## ordered AlSb0.125As0.875 (space group #216), Ba-for-Al substitution (Ba_Al), ordered-alloy host, Wyckoff position 16e, coordinated by 4 As atoms (mean bond length 2.48 Å), growth limit most favourable to the defect, Δμ(Ba) = -2.39 eV, Δμ(Al) = -0.4 eV vs. the elemental phases
r²SCAN with HSE06 band edges results
remark: not converged with the cell's size; not checked against measurements
charge-state 0 formation energy (EF at the VB maximum): 3.43 eV
charge-state -1 formation energy (EF at the VB maximum): 4.25 eV
defect formation energy with EF halfway between the VBM and CBM: 3.42 eV

## aqueous Si-O scission with F⁻ as the etching species (Si(OSiH3)F2-OSiH3 cluster for SiO2), 1 additional explicit water molecule(s), etchant 1 mol/L, associative pathway
PBE0-D3(BJ)/SMD//B3LYP-D4 results
remark: this method missed its lab check; with so few waters the separated reactants lie too high, so the etchant seems too reactive
G(reactant complex) − G(separated reactants) at 25 °C: 32.2 kJ/mol
relative Gibbs energy of TS1 (Si-F formation, 25 °C, separated reactants taken as zero): 37.9 kJ/mol
Gibbs free energy of the first intermediate (adduct) relative to the separated reactants at 25 °C: -44.2 kJ/mol
ΔG of the second intermediate vs. separated reactants (adduct, 25 °C): -10.0 kJ/mol
relative Gibbs energy of TS3 (Si-O scission and H transfer, 25 °C, separated reactants = 0): 40.1 kJ/mol
free energy of the product complex with respect to the isolated reactants at 25 °C: -36.1 kJ/mol

## H:Si0.5Ge0.5(100)-2×1 with both atoms of every dimer singly H-terminated, band of the Ge-H stretch of GeH bonded to Ge and two Si (one mode per cell) at the reacting site after the step Si-H* + Hf(NEtMe)4 → Si-Hf(NEtMe)3* + HNEtMe, 1.2 nm² supercell
r²SCAN+rVV10 results
remark: one random arrangement of the alloy; the product may have lower forms
harmonic frequency: 2052 cm-1
Morse estimate of the anharmonic vibrational wave number: 1973 cm-1
harmonic wavenumber with deuterium substituted for hydrogen: 1461 cm-1

## Cu(dmap)2 adsorbed on Al-terminated θ-CuAl2(001) precovered with 10.9 O per nm², 1.83 nm² cell, dmap: 1-dimethylamino-2-propoxide
r²SCAN+rVV10//rev-vdW-DF2 results
remark: the same calculation in rev-vdW-DF2 missed its lab check on clean surfaces; the surface itself rearranges; the layer rearranges into a higher form than its reference, and a lower one may exist; an adsorbed state may be short-lived; it may split as it lands; a bond is so stretched that an adsorbate may be little more than its pieces; the layer has a lower arrangement that the search missed; the clean surface was searched harder than the layer; it binds differently on the clean surface
ΔE_ads relative to the clean surface (positive = weaker adsorption): 1.17 eV

## unfunctionalized AlN(10-10), ordered monolayer of the carboxylic acid C13H23F3O2 (R-COOH → RCOO* + H*, R = 12,12,12-trifluorododecyl, H* on a surface anion)
optB88-vdW on rev-vdW-DF2 geometries results
remark: not checked against measurements; a small difference, which magnifies errors
reaction energy per additional molecule as coverage goes from 2.59 to 3.24 nm⁻² (negative if favourable): -6.4 eV
reaction energy per additional molecule as coverage goes from 3.24 to 4.32 nm⁻² (negative if favourable): -3.7 eV

## hydroxylated α-Al2O3(1-102), with 4.1 terminal OH and 4.1 bridging OH per nm², after adsorbing 4.9 HCl per nm², surface unit cell of 1.22 nm²
r²SCAN+rVV10 results
remark: the starting surface has a lower form
VBM of the upper half of the slab vs. vacuum: -7.70 eV
vacuum-referenced CBM projected on the upper half of the slab: -1.60 eV

## clean buckled-dimer Ge(100)-p(2×2), reaction TiCl3* → TiCl2* + Cl* (further dissociation; following TiCl4 → TiCl3* + Cl*; the grafted Ti is bonded to two Ge of the surface), surface cell area 1.28 nm²
HSE06-D3(BJ)//r²SCAN+rVV10 results
remark: not checked against measurements; a state may be no true minimum
reaction energy (negative = exothermic): 0.44 eV

## rutile titania (space group #136), Tc-for-Ti substitution (Tc_Ti), charge +1, spin 1, about C2 symmetry, nucleus: Ti with 6 O at 1.91 to 2.07 Å, 3.63 Å from the atom with the most spin, mean of 2 alike
PBEsol on HSE06 geometries results
remark: hardly checked against measurements for such a metal
isotropic part of the ⁴⁷Ti hyperfine tensor: -2.03 MHz
⁴⁷Ti anisotropic hyperfine coupling b (A∥ = a + 2b): -0.34 MHz

## CHOH* on hfac-precovered Ir(111) (1.9 hfac/nm²), 1.61 nm² cell, hfac: hexafluoroacetylacetonate
RPBE//rev-vdW-DF2 results
remark: the same calculation in rev-vdW-DF2 missed its lab check on clean surfaces; the clean surface's cell may differ in width
ΔE_ads relative to the clean surface (positive = weaker adsorption): 0.56 eV

## amorphous In-Ga-Zn oxide (In:Ga:Zn = 3:1:1), O atom (bonded to 1 In and 2 Ga; 2.94 Å from the defect) at an O vacancy holding one H (charge +1; as H on metal; the missing O was bonded to 2 In, 1 Ga and 1 Zn; nearest metals Ga at 1.8 Å, Zn at 2.3 Å, In at 2.6 Å, In at 2.9 Å and In at 3.1 Å)
r2SCAN meta-GGA results
remark: not checked against measurements; a learned potential made the glass; without the cell's charged background, about 0.2 eV higher per unit of positive charge; with the core hole its sign may differ
initial-state chemical shift of the O 1s binding energy from its mean in the defect-free film: 0.19 eV
initial-state chemical shift of the O 1s XPS binding energy from the same atom's defect-free value: 0.16 eV

## interstitial O near the a-Al2O3/a-SiO2 interface, amorphous Al2O3 layer, 0.9 Å away from interface 2, bonded to 4 aluminum atom(s) when the charge is +2 and 4 when it is -2
HSE06 hybrid DFT results
remark: one site in one model; the defect moves or rebonds away from this site; not converged with the cell's size; an unsure charge correction; this method missed its lab check
effective correlation energy U (negative for negative-U behavior), charge state +1: -0.30 eV

## amorphous HfO2 with 6.7 F atoms/nm², surface Hf atom (bonded to 5 O and F, and to F of the adsorbate; 3.4 Å below the adsorbate-free surface's top heavy atom) beside intact adsorbed CHF3, 0.84 nm⁻² coverage
r²SCAN on r²SCAN+rVV10 geometries results
remark: one small patch, and a learned potential made the glass; the surface is metastable, as it has a lower form
Bader atomic charge q(Hf) in the electronic ground state: 2.65 e
Bader charge on core-ionised Hf, counting the hole's positive charge: 2.79 e

## the reaction ScBr* + H* → Sc* + HBr* on Sc/Si-terminated ScSi(010) (axes c < a < b)
harmonic transition-state theory on rev-vdW-DF2 results
remark: this method missed its lab check on barriers; the path's real top is probably higher; a lower minimum lies just before the saddle; only an estimate, as no saddle converged
lg(kf/s⁻¹) at 200 °C, site-normalised, unit coverages: -19.0
lg(kf/s⁻¹) at 300 °C, site-normalised, unit coverages: -13.2
lg(kf/s⁻¹) at 400 °C, site-normalised, unit coverages: -9.1

## a-InGaO (In:Ga = 3:1), O atom (bonded to 4 In; 3.80 Å from the defect) at interstitial H (charge +1; as a hydroxyl; nearest metals In at 2.4 Å, In at 2.6 Å, In at 2.6 Å, In at 2.8 Å and In at 2.9 Å)
r2SCAN meta-GGA results
remark: such values missed their lab check; a learned potential made the glass
electric quadrupole coupling constant C_Q of the O-17 nucleus: 1.70 MHz
quadrupole asymmetry parameter η: 0.89

## amorphous La2Si2O7, reaction Si-O + HF → Si-F + H-O of one molecule with one Si-O bond, at one 1.64 Å bond picked for a low product, with the attacked Si bonded to 4 O, and the leaving O to 1 Si and 2 La at angles of 96° and 108° to the bond
transition-state theory on r²SCAN+rVV10 results
remark: not checked against measurements; a learned potential made the glass; other bonds change too; the search is unsure in glasses with a metal; the highest of 2 saddles; rough, as the saddle's unstable mode wasn't resolved; a higher saddle may lie on the way; no tunnelling or back reaction
log10 of the rate in s⁻¹, normalized per bond, at the equilibrium gas loading for 1 bar and 400 °C: 2.9
log10 of the rate in s⁻¹, normalized per bond, at the equilibrium gas loading for 1 bar and 900 °C: 3.9

## a 6-atom Nb cluster on Cu(100), unreacted with the surface
DFT (PBEsol) results
remark: the same calculation in r2SCAN+rVV10 missed its lab check
relative energy of the upright or heaped isomer with respect to the flat-lying isomer: 1.18 eV

## EtCp adsorbed on Al-terminated NiAl(100)
r²SCAN+rVV10//rev-vdW-DF2 results
remark: the same calculation in rev-vdW-DF2 missed its lab check
formation energy referenced to gas-phase CH4 and H2: 5.46 eV

## a-InGaO (In:Ga = 1:5), Ga atom (bonded to 5 O at 1.82 to 2.11 Å), sample 5, generated by quenching, no defect introduced
r²SCAN with semicore states results
remark: such values missed their lab check; a learned potential made the glass; the sign means little, as η is near 1
⁷¹Ga NMR quadrupolar coupling parameter C_Q: -21.6 MHz

## gas-phase oxidative addition CuCp + SiH2Cl2 → CuH(SiHCl2)Cp
ωB97X-D3(BJ) results
remark: a species has a lower, rearranged form; a species is a high-lying triplet, not what would really form
silicon–hydrogen distance across the broken bond in the product: 2.89 Å
Mayer bond order (MBO) of the cleaved Si–H bond in the product: 0.03
Cu–Si internuclear separation for the product's new bond: 2.32 Å
Mayer bond index for the Cu-Si bond formed in the product: 0.72
Cu–H internuclear separation for the product's new bond: 1.54 Å
Mayer bond index for the Cu-H bond formed in the product: 0.85

## extra Ir atom in porous OSG (SiCOH) with CH3:Si = 2:3, charge +2, Fermi level at the gap centre, ⟨lowest-energy site⟩ averaged over the simulation cells
HSE06 on r²SCAN geometries results
remark: not checked against measurements; the glass is a bond-switching model
insertion energy relative to an isolated Ir atom: 0.85 eV

## clean Co(0001) surface, Si atom (in Cl3Si; bonded to 3 Cl, and to 3 Co of the surface) of the adsorbed product of the step SiCl4 → SiCl3* + Cl*, 1.19 nm⁻² coverage
PBEsol ΔSCF on r²SCAN+rVV10 geometries results
remark: not checked against measurements; the product may have lower forms
Si 2p3/2 BE shift from Si with 4 bonded Cl neighbors in SiCl4 vapor (WF of the adsorbate-free surface added): -3.58 eV

## F/W(110) at a coverage of 4.7 atoms/nm², recoil ejection of F from the surface, F recoil perpendicular to and away from the surface, site 0.12 Å below the outermost atom, 3 F–W surface bonds, cell area 0.85 nm², 0 K
r2SCAN meta-GGA results
mean F-W bond length between it and the substrate before the kick: 2.27 Å
pre-recoil Bader charge QB of the F that receives the kick: -0.71 e
average QTAIM charge of the W atoms directly bonded to it before the impulse: 0.24 e

## osmium monosilicide (space group #221), freestanding 3.95 nm (110) film, 19-atomic-layer-thick film
r2SCAN meta-GGA results
optimized spacing between layers 1 and 2, counted from the top surface: 2.067 Å
optimized spacing between layers 2 and 3, counted from the top surface: 2.077 Å
optimized spacing between layers 3 and 4, counted from the top surface: 2.078 Å

## interstitial O near the interface of SiO2 on the polar faces of Al0.25Ga0.75N, 5.1 Å into the Al0.25Ga0.75N from interface 2, the N face, (000-1), of Al0.25Ga0.75N against SiO2, bonded to 2 Al + 2 Ga at charge +2, bonded to 3 Al at charge -2
TASK results
remark: one site in one model; includes a wider rearrangement of the stack; the defect moves or rebonds away from this site; the same calculation in HSE06 missed its lab check
effective correlation energy U (negative for negative-U behavior), charge state +1: 0.17 eV
effective correlation energy U (negative for negative-U behavior), charge state 0: 1.63 eV